1. amorphous SiO2 with 4.1 OH per nm², reaction O-H* + HfCl4 → O-HfCl3* + HCl at a full inhibitor layer of CF3COOH (bound by CF3COOH + OH* → C2O2F3* + H2O; 3.4 per nm²), 1.45 nm² cell, gas at 10 Pa: transition-state theory on r²SCAN+rVV10 (remark: not checked against measurements; one patch of a glass that a learned potential made; the slab has a lower form; with estimated vibrations) Arrhenius activation energy of the reaction from the adsorbed state (250 °C) 1.26 eV, log10 of the prefactor of the reaction from the adsorbed state in s⁻¹ (250 °C) 13.1, log10 of the rate constant of the reaction from the adsorbed state in s⁻¹ (250 °C) 1.0, log10 of the reverse rate constant in s⁻¹ (250 °C) 12.5, log10 of the reaction probability per collision (250 °C) -9.8
2. amorphous Si3N4 surface with 4.3 NH2 nm⁻² and 4.3 NH nm⁻², reaction CH3O3S* + H2 → MeSO3H + H* at a full inhibitor layer of methanesulfonic acid (bound by MeSO3H + NH2* → CH3SO3* + NH3; 3.4 per nm²), 10 Pa gas pressure, 1.16 nm² cell: transition-state theory on r²SCAN+rVV10 (remark: this method missed its lab check on layers' densities and losses; its edge-sharing tetrahedra may be unusually reactive; one patch of a glass that a learned potential made; the slab has a lower form) Arrhenius activation energy of the reaction from the adsorbed state (250 °C) 2.09 eV, log10 of the prefactor of the reaction from the adsorbed state in s⁻¹ (250 °C) 9.6, log10 of the rate constant of the reaction from the adsorbed state in s⁻¹ (250 °C) -10.6, log10 of the reverse rate constant in s⁻¹ (250 °C) 1.4, Arrhenius activation energy of desorption of the gaseous product (250 °C) 0.55 eV, log10 of the prefactor of desorption of the gaseous product in s⁻¹ (250 °C) 16.1